## AlInAsSb [R3m], Ga-for-Al substitution, 1-in-7 replacement
PET-OMAD-S (machine-learned potential) results
substitution energy: 0.20 eV

## vulcanite copper monotelluride, atomically thin sheet, number of layers: 4
LDA results
DOS within ~0.2 eV of E_F: 0.385 states/eV per atom

## HfTaSe4 [P-6m2], As-for-Se substitution (next to 3 Hf), 1-in-16 replacement
PBE results
DOS within ~0.4 eV of E_F: 0.531 states/eV per atom

## ordered CoSi0.75Ge0.25 [R3]
PBE results
average volume per atom: 11.3 Å3/atom

## ScNbS2Se2 [Pm]
PBE+D3(BJ) results
lattice parameter along the a axis: 5.772 Å
length of lattice vector b: 3.527 Å
lattice parameter c: 6.230 Å
density ρ: 4.713 g/cm^3
mean distance to the closest neighbouring atom: 2.502 Å
average distance d_avg from Sc to the 6 nearest atoms: 2.596 Å

## tantalum digermanide, (0001)-oriented film, thickness ≈ 11 Å
PBE results
work function: 4.30 eV

## CsRb3 [Fm-3m], Ba substituting for Cs, 1 in 8
PBEsol results
DOS within ~0.4 eV of E_F: 0.992 states/eV per atom

## Mo2TaTi [Fm-3m], Hf-for-Ti substitution, 1-in-8 replacement
PBEsol results
substitution energy: 0.23 eV

## (10-10) TiWN2 surface [P-3m1], t_film = 7.3 Å
PET-OMat-S (machine-learned potential) results
γ_surf: 1.65 J/m2

## Sn2GeSi3N8 [R3m]
PET-MAD-S 1.6 (machine-learned potential) results
heat of formation: -0.44 eV per atom

## GeSSe [P3m1], atomically thin sheet, 1L nanosheet
PBEsol+D3(BJ) results
remark: doubtful: it includes the strain energy of another functional's geometry
heat of formation: -0.15 eV per atom

## nickel disilicide [Fm-3m], Co-for-Ni substitution, 1-in-16 replacement
LDA results
remark: doubtful
DOS within ~0.4 eV of E_F: 0.310 states/eV per atom

## ZnBeO2 [P3m1]
HSEsol results
calculated largest spacing between adjacent energy levels near the Fermi level: 3.809 eV
calculated E_LUMO − E_HOMO: 3.809 eV

## orthorhombic barium orthosilicate, N-for-O substitution (3-fold site), 1-in-16 replacement
PBEsol results
remark: doubtful
maximum site-projected spin moment: 0.267 Bohr magnetons

## (001) cesium triiodide surface [Pnma], t_film = 15.7 Å
HSE06@PBE results
E_vac − E_CBM: 3.83 eV

## (11-20) copper indium oxide surface [P3m1], t_film = 5.1 Å
PBEsol results
γ_surf: 0.75 J/m2

## (11-20) TaWTiC3 surface [P3m1], t_film = 7.7 Å
MACE-MPA-0 (machine-learned potential) results
γ_surf: 2.68 J/m2

## cubic Laves phase Fe2Lu
PBE results
lattice parameter along the a axis: 7.137 Å
measured: a = 7.217 Å (MgCu2 type)

## Mg3Sc [Pm-3m], (111) surface, 5.2 Å film
WC results
DOS within ~0.2 eV of E_F: 1.332 states/eV per atom

## AlIn2N3 [P3m1], Hg-for-Al substitution, 1-in-4 replacement
PBE results
total magnetic moment per cell: 0.982 Bohr magnetons
maximum site-projected spin moment: 0.139 Bohr magnetons

## BPC2, (110) film, about 11 Å thick ({112} on the underlying tetragonal axes), with In for the outermost B
PBEsol+D3 results
E_vac − E_CBM: 4.50 eV

## Be2Ge2AsP3 [Pm]
PBE results
average distance d_avg from As to the 4 nearest atoms: 2.419 Å
average distance d_avg from P to the 4 nearest atoms: 2.272 Å

## (100) iron diboride surface [Pnma], t_film = 7.2 Å
LAK results
work function: 5.07 eV

## PtVSe2Te2 [Pm]
PBE+D3(BJ) results
DOS within ~0.4 eV of E_F: 0.490 states/eV per atom
spin polarization around the Fermi energy: 44.80 %
maximum site-projected spin moment: 1.098 Bohr magnetons